Computed values

formula	symmetry	case	theory	remark	isotropic hyperfine coupling constant of ¹⁷⁷Hf [MHz]	¹⁷⁷Hf anisotropic hyperfine parameter b (A∥ = a + 2b) [MHz]
ordered Hf0.5Zr0.5O2	Pc, monoclinic	O-W pair (O_i–W_Hf), polar orthorhombic phase, Hf and Zr in alternate (001) planes, charge +1, spin 1/2, about C1 symmetry, nucleus: Hf with 7 O at 2.02 to 2.25 Å, 3.14 Å from the atom with the most spin	DD-PBE0 on HSE06 geometries	hardly checked against measurements for such a metal; this charge is never the stable one; the isotropic part lacks core polarization	-2.93	-0.14
baddeleyite-type hafnium oxide	-	Ti-Sc pair (Ti_Hf–Sc_Hf), charge 0, spin 1/2, about C1 symmetry, nucleus: Hf with 7 O at 2.05 to 2.23 Å, 2.23 Å from the atom with the most spin	HSE	a lower, rearranged state exists; the isotropic part lacks core polarization	-16.1	-0.62
hafnium silicate (HfSiO4)	I41/amd, tetragonal	Sb at the Hf position (Sb_Hf), charge 0, spin 1/2, about D2d symmetry, nucleus: Hf with 8 O at 2.11 to 2.27 Å, 3.63 Å from the atom with the most spin, mean of 4 alike	r²SCAN on HSE06 geometries	this charge is never the stable one; the isotropic part lacks core polarization	-3.07	-0.10